Calculated properties

CaPa2S6 (P-31m) | r2SCAN+rVV10 | mean Bader charge (Ca) 1.59 e | mean Bader charge (Pa) 2.37 e | mean Bader charge (S) -1.06 e
Mg3In (P6_3/mmc) | DFT (r2SCAN) | mean Bader charge (Mg) 1.16 e | mean Bader charge (In) -3.47 e
CeP5 (P2_1/m) | DFT (r2SCAN) | mean Bader charge (Ce) 1.74 e | mean Bader charge (P) -0.35 e
Ti3Co4Ge4 (Immm) | DFT (r2SCAN) | mean Bader charge (Ti) 1.42 e | mean Bader charge (Co) -0.35 e | mean Bader charge (Ge) -0.71 e
Y4Pt (I4/m) | DFT (r2SCAN) | mean Bader charge (Y) 0.70 e | mean Bader charge (Pt) -2.82 e
Sr2Au7Zn12 (P-6) | DFT (r2SCAN) | mean Bader charge (Sr) 1.43 e | mean Bader charge (Au) -1.00 e | mean Bader charge (Zn) 0.35 e
HfS3 (P2_1/m) | r2SCAN+rVV10 | mean Bader charge (Hf) 2.18 e | mean Bader charge (S) -0.73 e
KCeAuSe3 (Cmcm) | r2SCAN+rVV10 | mean Bader charge (K) 0.82 e | mean Bader charge (Ce) 1.83 e | mean Bader charge (Au) -0.18 e | mean Bader charge (Se) -0.82 e
Pb8Zn(BO3)6 (R-3) | DFT (r2SCAN) | mean Bader charge (Pb) 1.40 e | mean Bader charge (Zn) 1.44 e | mean Bader charge (B) 2.40 e | mean Bader charge (O) -1.50 e
Cs2NpBr2Cl4 (I4/mmm) | r2SCAN+U | mean Bader charge (Cs) 0.89 e | mean Bader charge (Np) 2.27 e | mean Bader charge (Br) -0.65 e | mean Bader charge (Cl) -0.69 e
Y4Bi3Sb (P2/c) | r2SCAN+rVV10 | mean Bader charge (Y) 1.71 e | mean Bader charge (Bi) -1.69 e | mean Bader charge (Sb) -1.79 e
Cs4GaI5 (I4) | r2SCAN+rVV10 | mean Bader charge (Cs) 0.81 e | mean Bader charge (Ga) 0.56 e | mean Bader charge (I) -0.76 e
Na4USe5 (I4/m) | r2SCAN+rVV10 | mean Bader charge (Na) 0.85 e | mean Bader charge (U) 2.01 e | mean Bader charge (Se) -1.08 e
Ta5Mo2 (C2/m) | DFT (r2SCAN) | mean Bader charge (Ta) 0.19 e | mean Bader charge (Mo) -0.48 e
BaO2 (C2/c) | DFT (r2SCAN) | mean Bader charge (Ba) 1.60 e | mean Bader charge (O) -0.80 e
BiZnFeO5 (P2_1/c) | r2SCAN+U | mean Bader charge (Bi) 2.59 e | mean Bader charge (Zn) 1.39 e | mean Bader charge (Fe) 1.90 e | mean Bader charge (O) -1.18 e